Within r²SCAN+U, MoY2Na3O6 (space group C2/m, #12) is found to have a number of electrons in occupied 4d states per Y atom of 1.3, an Y 4d-band center vs. VBM (occupied states) of -3.47 eV, a number of electrons in occupied 4d states per Mo atom of 4.1, a Mo 4d-band center vs. VBM (occupied states) of -2.48 eV, a number of electrons in occupied 2p states per O atom of 5.1 and an O 2p-band center vs. VBM (occupied states) of -2.89 eV.